Calculated properties

Crystal & Case & Theory & Remark & Result \\
\hline
α-cristobalite SiO2(101) with 4.9 single silanols per nm² & band of the Si-O stretch of O bonded to Ru and Si (one mode per cell) at the reacting site before the step O-Ru(C5H5)(CO)2* + H2O → O-Ru(OH)(CO)2* + CpH (earlier: RuCpEt(CO)2 binds at O-H and loses Et as C2H6), 1.6 nm² cell & r²SCAN+rVV10 & such values missed their lab check in r2SCAN+rVV10 & harmonic wavenumber 1000 cm-1; harmonic wavenumber with D in place of H 1001 cm-1 \\
β-phase Si$_3$N$_4$ (0001) surface with areal densities of 6.0 NH$_2$/nm² and 6.0 NH/nm² & band of the scissor of NH2 bonded to Hf and Si (one mode per cell) at the reacting site before the step N-Hf(NH2)(NEtMe)2* + NH3 → N-Hf(NH2)2(NEtMe)* + HNEtMe (earlier: Hf(NEtMe)4 binds at N-H and loses NEtMe as HNEtMe, then NH3 replaces the grafted group's NEtMe with NH2, releasing HNEtMe), slab model with a cell area of 1.5 nm² & r²SCAN+rVV10 & such values missed their lab check in r2SCAN+rVV10 & harmonic wavenumber 1577 cm-1; harmonic wavenumber with D in place of H 1170 cm-1 \\
clean Si(001)-(2×1) surface & band of the Ge-H stretch of GeH bonded to three Si (one mode per cell) at the reacting site after the step NH3(g) → NH2* + H* (at neighbouring atoms of two dimers in one row (bare Ge and bare Ge)), slab model with a cell area of 2.4 nm² & r²SCAN+rVV10 & the product may have lower forms & harmonic wavenumber 2104 cm-1; anharmonic wavenumber (Morse estimate) 2024 cm-1; harmonic wavenumber with D in place of H 1498 cm-1 \\